Computed values

C4H6Se (No. 15) / LAK (remark: doubtful: it includes the strain energy of another functional's geometry) / E_f: 0.01 eV per atom
Ca4Ni4Si3Ge (No. 146) / DFT (LDA) / E_f: -0.61 eV per atom
SbB3N4 (No. 8) / RPA@r2SCAN / E_f: -0.46 eV per atom
Ca2Cu3Ga (No. 166) / r2SCAN+rVV10 / E_f: -0.20 eV per atom
TiCo5Ge4 (No. 123) / PET-OMat-S (machine-learned potential) / E_f: -0.14 eV per atom
MnRu (No. 74) / PET-OMat-S (machine-learned potential) / E_f: 0.10 eV per atom
EuCuTeF (P4/nmm) / SevenNet-l3i5 (machine-learned potential) / E_f: -1.88 eV per atom
Ce2AsCl2I (No. 99) / LAK (remark: doubtful: it includes the strain energy of another functional's geometry) / E_f: -1.94 eV per atom
Sn2PtSe5S (No. 8) / DFT (LDA) (remark: doubtful: it includes the strain energy of another functional's geometry) / E_f: -0.39 eV per atom
NbMnC (No. 189) / rSCAN (remark: doubtful: it includes the strain energy of another functional's geometry) / E_f: -0.23 eV per atom
ZrSi3C4 (No. 38) / DFT-HSE06 (remark: doubtful: it includes the strain energy of another functional's geometry) / E_f: -0.04 eV per atom
Sc5Sb4Te (I4/m) / AM05 / E_f: -1.01 eV per atom
Co4Pt5Cu (No. 123) / DFT-r2SCAN / E_f: -0.16 eV per atom
Li7Ga (No. 2) / DFT-PBEsol / E_f: -0.11 eV per atom
Ru3CoNi4 (No. 123) / DFT-PBEsol / E_f: 0.15 eV per atom
CuSnNS (No. 166) / DFT-PBEsol / E_f: -0.02 eV per atom
Al4Zr3C6 (No. 166) / OFR2 (remark: doubtful: it includes the strain energy of another functional's geometry) / E_f: -0.60 eV per atom
Ag8Sn (No. 139) / DFT-PBEsol / E_f: -0.02 eV per atom
Mg4GaSn5 (P4/mmm) / MS-PBEl / E_f: -0.13 eV per atom
Cr3Au (Cmmm) / DFT-r2SCAN (remark: not the ground state; doubtful) / E_f: 0.53 eV per atom
BaBi2O6 (No. 162) / DFT-PBEsol / E_f: -1.43 eV per atom
Cd4Hg2SeSTe4 (No. 21) / DFT-r2SCAN / E_f: -0.49 eV per atom
Hg4Ag (No. 87) / DFT-r2SCAN / E_f: 0.09 eV per atom
K2NiF4-type Sr2HfO4 / SevenNet-0 (machine-learned potential) / E_f: -3.22 eV per atom
CoNi4Cu2 (No. 12) / PET-OMat-S (machine-learned potential) / E_f: 0.03 eV per atom
Tl2Ni3Se4 (No. 69) / DFT-HSE06 / E_f: -0.50 eV per atom
Fe2S3N (No. 12), C2/m order with 0% unlike pairs / DFT-HSE06 (remark: doubtful: it includes the strain energy of another functional's geometry) / E_f: -0.03 eV per atom
Cd3HgTe4 (No. 160) / DFT-HSE06 / E_f: -0.51 eV per atom
Zr3TiO (No. 221) / DFT-HSE06 (remark: doubtful: it includes the strain energy of another functional's geometry) / E_f: -1.13 eV per atom
YV2O6 (P-31m) / DFT-PBEsol / E_f: -2.80 eV per atom
Ga4SSe5 (No. 12) / DFT-r2SCAN / E_f: -0.46 eV per atom
Ta6AgAu (No. 200) / SG4 / E_f: 0.08 eV per atom